Calculated properties

We ran DFT-HSE06 on Co on Li's site in ferroelectric LiTaO3 in R3c (remark: a further charge may be stable; this method missed its lab check) and found that its q_min (lowest stable charge state) is 0.00 e.

When substitutional Pt on the Al site in cubic aluminum antimonide is calculated with DD-RSH-CAM (remark: a charge may not be stable), the q_min (lowest stable charge state) is -3 e.

We ran r2SCAN with HSE06 band edges on substitutional B on the O site in B-tantala (Wyckoff position 8f, coordinated by 2 Ta at 1.92 Å on average) (remark: a charge may not be stable; a further charge may be stable) and found that its q_min (lowest stable charge state) is -3 e.

We ran DD-RSH-CAM on substitutional Rh on the In site in ordered In0.75Al0.25As in No. 215 (alloy with ordered site occupancies) and found that its q_min (lowest stable charge state) is -1 e.

We ran DD-RSH-CAM on interstitial Pd in rhombohedral Bi2Se3 in R-3m (remark: a lower state may be missing; a further charge may be stable; this method missed its lab check) and found that its q_min (lowest stable charge state) is 0.00 e.

We ran r2SCAN with HSE06 band edges on substitutional Ag on the Y site in trigonal yttrium oxyfluoride (remark: a lower state may be missing; the carriers may be the host's own; a charge may not be stable; a further charge may be stable) and found that its q_min (lowest stable charge state) is -4 e.

When substitutional C on the Al site in ordered Ga0.125Al0.875N in No. 8 (atomically ordered alloy, substitution at the 4b Wyckoff site, 4 neighbouring N atoms, average site–N distance 1.89 Å) is calculated with DD-RSH-CAM (remark: a further charge may be stable; this method missed its lab check), the q_min (lowest stable charge state) is -3 e.

When As on Zn's site in zinc-blende ZnS in F-43m is calculated with r2SCAN with HSE06 band edges, the q_min (lowest stable charge state) is -1 e.